Q: What does DFT (r2SCAN) give for an O atom (bonded to 1 In and 2 Zn; 3.42 Å from the defect) at interstitial H (charge +1; as a hydroxyl; nearest metals Zn at 2.4 Å, In at 2.5 Å, Zn at 2.6 Å, Ga at 3.3 Å and Ga at 3.7 Å) in low-density amorphous InGaZnO₄ (4.75 g/cm³) (remark: not checked against measurements; a learned potential made the glass; without the cell's charged background, about 0.2 eV higher per unit of positive charge; with the core hole its sign may differ)?
A: The initial-state O 1s core-level shift (CLS) from the mean O binding energy in the defect-free film is -0.15 eV and the defect-induced initial-state shift in the O 1s binding energy of the same atom is 0.24 eV.